Task: estimate the DFT-PBEsol result for SnCo3Ge2 (P6/mmm).
Answer: formation energy from the elements -0.3 eV per atom

Task: estimate the DFT (LDA) result for CaZnAsN (P4/nmm).
Answer: formation energy from the elements -0.5 eV per atom

Q: What does DFT-HSE06 give for In3GaSe6 (R3)?
A: The formation energy from the elements is -0.5 eV per atom.

Task: estimate the DFT (LDA) result for SrMgCu2Si2 (P-3m1).
Answer: formation energy from the elements -0.3 eV per atom

Task: estimate the vdW-DF3-opt1 result for Mg2CdZnSe4 (Pmm2).
Answer: formation energy from the elements -0.9 eV per atom

Q: What does DFT-PBEsol give for HfScNi4Si4 (Cmmm)?
A: The formation energy from the elements is -0.8 eV per atom.

Task: estimate the r2SCAN-L result for BeZn3S4 (Amm2).
Answer: formation energy from the elements -1.0 eV per atom

Q: What does AM05 give for KGaGeSeS3 (P1) (remark: doubtful: it includes the strain energy of another functional's geometry)?
A: The formation energy from the elements is -0.7 eV per atom.

Task: estimate the LAK result for Mn2RhB2 (Cmmm) (remark: doubtful: it includes the strain energy of another functional's geometry).
Answer: formation energy from the elements -0.4 eV per atom

Q: What does SCAN give for Hf2InN (R-3m) (remark: doubtful: it includes the strain energy of another functional's geometry)?
A: The formation energy from the elements is -1.1 eV per atom.

Task: estimate the DFT-PBEsol result for Ba2BiSbO2Te3 (Cm).
Answer: formation energy from the elements -1.4 eV per atom

Task: estimate the PET-OMat-S (machine-learned potential) result for LaCaAuAg (F-43m).
Answer: formation energy from the elements -0.6 eV per atom